Simulation summary

We ran B3PW91 on neutral Al_In in In2GaAlN4 [P-42m] (supercell size: 32 atoms) and found that its calculated max. energy gap near EF is 2.337 eV and its calculated E_gap (HOMO-LUMO) is 2.337 eV. We ran r2SCAN on neutral V_Mg (site 2 of 4) in Mg8YZn4 [C2/m] (supercell size: 52 atoms) and found that its N(E) within ~0.4 eV of EF is 0.335 states/eV per atom. When Ca substituting for Na in KNaTa2O6 [Fm-3m] (1 in 4) is calculated with r2SCAN (remark: doubtful), the ΔE_sub is -1.8 eV. When Ta_Zn in kesterite copper zinc tin sulphide (1 in every 5 substituted) is calculated with PBEsol, the ΔE_sub is 1.4 eV. When GdPdSb [P6_3mc] is calculated with PBEsol+U+SOC, the net spin moment is 2.3 μB/atom. When the (1 1 0) surface of Gd2Ge2O7 (gadolinium digermanate) [C2/m] (t_film = 16.6 Å) is calculated with SevenNet-0 (machine-learned potential), the surface energy σ is 0.8 J m-2. When the Cd2OTe (1 1 0) surface [I-42d] (t_film = 8.2 Å) is calculated with TM, the electron affinity χ is 4.5 eV. We ran PBEsol on In_Al in MoCuAl2 [P4/mmm] (with 6.25% indium) (remark: doubtful) and found that its total spin moment ms of the cell is 0.000 Bohr magnetons.